Simulation summary

[r²SCAN] Pd2MnIn in Fm-3m, (100) surface, ending in MnIn over 2 Pd: vacuum work function = 3.93 eV
[HSE] rutile germanium(IV) oxide in P4_2/mnm, tetragonal, interstitial Mg (Mg(i)) diffusion, 2+ charge state: ΔEm ([0 0 1] direction) = 0.36 eV
[r²SCAN] MAX-phase Ti2GaC: atomic volume = 13.6 Å³ per atom
[r2SCAN+rVV10] Ba2Bi2Se5 in P-3m1: single-layer electron affinity = 5.18 eV, vertical distance between the top and bottom atoms of a layer = 14.69 Å, layer strain upon isolation from the bulk = -0.4 %, bulk interlayer spacing = 17.28 Å, nearest atom-pair distance across the interlayer gap = 3.66 Å
[r2SCAN+rVV10 with HSE06 band edges] double perovskite Cs2NaErCl6, O at the Cl position (O(Cl)): unpaired electron count at charge +1 = 0.00, unpaired electron count at charge 0 = 1, unpaired electron count at charge -1 = 0.00
[r2SCAN with HSE06 band edges] SrLaInO4 in Pca2_1, orthorhombic, Zr at the La position (Zr(La)), at the chemical potential limit most favorable to the defect: formation energy with the Fermi level at midgap = 0.76 eV
[r²SCAN] CuMgZnF6 in P4_2nm, tetragonal, (100) face, 3 F termination above CuMgZn: calculated electronic band gap of the surface = 1.12 eV
[PBE0] zinc monoxide, Ga at the Zn position adjacent to interstitial H (Ga(Zn)–H(i)) (remark: at or just beyond a band edge in HSE06): transition level ε(2+/0) measured from the VBM = 3.00 eV, transition level ε(2+/0) measured down from the CBM = 0.21 eV
[HSE] carbon in Fd-3m, cubic, substitutional As dopant adjacent to interstitial C (As(C)–C(i)) (remark: shallow levels aren't counted): q_max (most positive stable charge) = 2 e, most negative stable charge state = -1 e
[HSE] magnesium monoxide, Sc at the Mg position adjacent to Ti at the Mg position (Sc(Mg)–Ti(Mg)): transition level ε(3+/2+) measured from the VBM = 2.59 eV, transition level ε(3+/2+) measured down from the CBM = 3.95 eV, transition level ε(2+/+) measured from the VBM = 4.33 eV, transition level ε(2+/+) measured down from the CBM = 2.21 eV, transition level ε(+/0) measured from the VBM = 5.67 eV, transition level ε(+/0) measured down from the CBM = 0.87 eV
[r²SCAN] ScRu3C in Pm-3m, (111) surface, ending in C over ScRu3 and, on the other side, ending in ScRu3 over C: mean E_surf = 2.58 J m-2, mean direction-averaged surface stress (tensile positive) = 2.2 N/m
[r²SCAN] orthorhombic Ti3Sn, (010) face, Ti termination above Sn: sphere-integrated magnetic moment of the topmost titanium atoms = 0.64 Bohr magnetons
[r²SCAN] strontium orthogermanate in Pna2_1, orthorhombic, small hole polaron: E_trap = 1.09 eV, level position above the VBM = 2.84 eV, lattice distortion energy = 1.75 eV
[r2SCAN with HSE06 band edges] SnTe3O8 in Ia-3, cubic, antisite Te on the Sn sublattice (Te(Sn)) (remark: further charges may be stable): transition level ε(2+/0) measured from the VBM = 2.33 eV, transition level ε(2+/0) measured down from the CBM = 2.32 eV
[HSE] aluminium nitride, Ga at the Al position adjacent to Zr at the Al position (Ga(Al)–Zr(Al)): pair binding energy ((Ga(Al)–Zr(Al)) (q = +1) from Ga(Al) (q = 0) + Zr(Al) (q = +1), positive if bound) = 0.02 eV, pair binding energy ((Ga(Al)–Zr(Al)) (q = 0) from Ga(Al) (q = 0) + Zr(Al) (q = 0), positive if bound) = -0.01 eV, pair binding energy ((Ga(Al)–Zr(Al)) (q = -1) from Ga(Al) (q = 0) + Zr(Al) (q = -1), positive if bound) = -0.04 eV
[r2SCAN+rVV10] AgIn0.9Al0.1Te2 in I-42d, tetragonal, random-alloy phase: atomic volume = 33.1 Å³ per atom
[r²SCAN] ScFeC2 in P4/nmm: nearest-neighbour C–C distance = 1.38 Å, closest Fe–C contact distance = 2.11 Å, closest Sc–C contact distance = 2.20 Å
[r2SCAN+rVV10 with HSE06 band edges] actinium(III) chloride in P6_3/m, hexagonal, Ac-site vacancy (V(Ac)), at the chemical potential limit most favorable to the defect (remark: further charges may be stable): formation energy at the VBM for charge state -3 = 11.24 eV
[r²SCAN] Sc0.75V0.25Ni2Sn in Fm-3m, cubic, random-alloy phase: average scandium–nickel nearest-neighbour (NN) separation = 2.74 Å, average vanadium–nickel nearest-neighbour (NN) separation = 2.50 Å
[r2SCAN+rVV10] Ge5Te4Se in C2/m, (11-1) surface, ending in half a plane of Ge over Te, from the bulk band edges: ionization potential (IP) = 4.29 eV
[HSE] 3C-carborundum in F-43m, cubic, interstitial Sb (Sb(i)) diffusion, 3+ charge state (remark: r2SCAN's barrier changed by -0.59 eV from the smaller supercell to the larger, so it may not be converged in the cell's size; In r2SCAN a form with the displaced host atom further from the guest, or the host further rearranged, lies up to 0.5 eV below the lowest compact form): migration barrier for 3D percolation = 3.59 eV
[r²SCAN] CoGa2S4 in I-4: calculated Eg (direct) = 1.76 eV
[r²SCAN] LaAg8Al4 in I4/mmm, (110) surface, ending in 2 Al over 2 Ag: vacuum work function = 4.58 eV
[HSE] tungsten sulfide selenide in P-3m1, trigonal, (0001) face, Se termination above W, from the bulk band edges: ionization potential (IP) = 4.84 eV
[r2SCAN with HSE06 band edges] cubic zinc thioindate in Fd-3m, cubic, Mg at the In position (Mg(In)) (remark: further charges may be stable): unpaired electron count at charge 0 = 1, unpaired electron count at charge -1 = 0.00
[r²SCAN] Ca4V2O9 in P-3c1, (0001) surface, ending in Ca over 3 O, from the bulk band edges: EA = 1.36 eV
[r2SCAN with HSE06 band edges] hexagonal β-cuprous thiocyanate, S-site vacancy (V(S)), at the chemical potentials of the host's decomposition phases: formation energy at the VBM for charge state 0 = 0.80 eV
[r²SCAN] ordered PbZr0.5Ti0.5O3 in P4mm, tetragonal, neutral Pb-site vacancy (V(Pb)), Pb-rich: ΔEf without atomic relaxation = 5.60 eV, change in net magnetic moment = 0.0 Bohr magnetons
[r²SCAN] zirconium(IV) silicate in I4_1/amd, tetragonal, Al at the Si position adjacent to Y at the Zr position (Al(Si)–Y(Zr)): ΔE relative to the closest pair (lowest found, q = -2, d = 4.68 Å) = -0.25 eV
[r2SCAN with HSE06 band edges] HgBeSe2 in I-42d, tetragonal, La at the Hg position (La(Hg)), at the chemical potential limit most favorable to the defect (remark: further charges may be stable): formation energy with the Fermi level at midgap = 1.52 eV
[r2SCAN with HSE06 band edges] ordered Mg0.5Zn0.5S in P-4m2, tetragonal, S-site vacancy (V(S)), at the chemical potential limit most favorable to the defect (remark: further charges may be stable): formation energy with the Fermi level at midgap = 2.20 eV
[r²SCAN] BaZnTe2O7 in Ama2, orthorhombic, pair of Te_Zn and Zn_Te antisite defects, charge: 0: ΔE for site exchange of a nearby atom pair = 3.02 eV